{"compound": "Al6Cd2W3Zn", "space_group": "Fmmm", "method": "LDA", "remark": "doubtful: it includes the strain energy of another functional's geometry", "mixing energy relative to WZnAl2 and WCdAl2 in the I4/mmm structure [meV atom⁻¹]": 10.71}